## amorphous SiO2 with a surface OH density of 4.1 nm⁻², reaction O-H* + MgCp2 → O-Mg(C5H5)* + CpH (first ligand exchange), computational cell spanning 1.45 nm^2
r2SCAN+rVV10 results
remark: one patch of a glass that a learned potential made; the reference surface relaxed to a lower form
highest occupied level of the slab (before the step, relative to vacuum): -7.91 eV
lowest unoccupied level of the slab (before the step, relative to vacuum): -1.75 eV
change in the cell's outward dipole (at the transition state, from the surface before the step): 0.03 e Å
Hirshfeld charge of the reacting H atom (at the transition state): 0.08 e

## fluorinated (110)-oriented rutile SnO2 with a surface fluorine concentration of 9.3 atoms nm⁻², top Sn atom (originally bonded to 5 O and 1 F) carrying 4 NH2 (the surface has 4 F fewer), in-plane supercell area: 1.29 nm2
r2SCAN+rVV10 results
remark: a state is an ion pair, not a neutral adsorbed molecule; a state may be metastable; sensitive to the slab's thickness
Bader charge of the Sn atom: 2.17 e
total Bader charge of the ligands: -1.77 e
outward displacement of the Sn atom: 3.20 Å
number of the Sn atom's remaining bonds to the surface: 0

## bilayer of WSSe (Se-W-S from the bottom) over WSSe (S-W-Se from the bottom) at the stacking midway between AbA BcB and AbA CaC, compressed along the stacking direction at 4 GPa, stacking written bottom first, anions in caps
HSE06-D3(BJ) on r2SCAN+rVV10 geometries results
remark: not checked against measurements; sensitive to the layer spacing, which this method didn't relax
energy (enthalpy) relative to AbA BcB stacking: 51.43 meV per unit cell

## baddeleyite (zirconium(IV) oxide), pair made of a F atom occupying an O lattice site and a N atom occupying an O lattice site, charge -1, spin 1/2, on the O site with 4 Zr at a mean 2.21 Å and the O site with 3 Zr at a mean 2.09 Å, about C1 symmetry, nucleus: Zr with 7 O at 2.06 to 2.30 Å, 5.7 Å from the atom with the most spin
HSE06 results
remark: hardly checked against measurements for such a metal; the orbital term is left out, and may be large; the isotropic part lacks core polarization
axial ⁹¹Zr hyperfine coupling b (A∥ = a + 2b): 0.49 MHz

## bare Ti(0001), ordered monolayer of the thiol C18H38S (R-SH → RS* + ½ H2, R = octadecyl), 4.49 molecules per nm², 1 per cell
optB88-vdW on rev-vdW-DF2 geometries results
remark: this kind of calculation missed its lab check; r2SCAN+rVV10's magnetism here may be an artefact; such changes were mostly too negative; noisy by about 0.05 eV; without spin, though the layer may be magnetic
change in work function on coating: -1.91 eV

## V_N near the Si3N4/Si(111) interface, 1.2 Å from interface 1 in a-Si3N4, coordinated by 3 Si
HSE06 results
remark: one site in one model; the defect moves or rebonds away from this site; this method missed its lab check
transition level above valence band of Si (+1/-1): 0.89 eV
transition level below conduction band of Si (+1/-1): 0.23 eV
transition level above valence band of amorphous Si3N4 (+1/-1): 2.38 eV
transition level below conduction band of amorphous Si3N4 (+1/-1): 2.07 eV

## elementary step CH3OH* → CH2OH* + H* on O-covered Ir(111) with 9.7 preadsorbed O atoms per nm², periodic surface cell of 1.03 square nanometres
harmonic transition-state theory on RPBE//rev-vdW-DF2 results
remark: the layer rearranges into a higher form than its reference, and a lower one may exist; the barrier may be too high, as the path starts above the reactants' lowest state; the search may have missed a lower arrangement of the layer; the reactant is unbound in this method, so this means little
log10 of the forward rate constant in s⁻¹ (200 °C): -0.1
log10 of the forward rate constant in s⁻¹ (300 °C): 2.2
log10 of the forward rate constant in s⁻¹ (400 °C): 3.8

## monoclinic hafnium(IV) oxide, Nb atom occupying a Hf lattice site, lowest-energy configuration for each charge state
HSE06 results
remark: the supercell may bias an open shell's anisotropy; not checked against measurements
transition level above the valence band top at a hydrostatic volume change of -1.5% (0/-1): 4.584 eV
transition level above the valence band top at a hydrostatic volume change of +1.5% (0/-1): 4.449 eV
transition level above the valence band top at -2% biaxial strain in the (001) plane (0/-1): 4.725 eV
transition level above the valence band top at +2% biaxial strain in the (001) plane (0/-1): 4.331 eV
transition level above the valence band top at -1% strain under uniaxial stress along [100] (0/-1): 4.574 eV
transition level above the valence band top at +1% strain under uniaxial stress along [100] (0/-1): 4.445 eV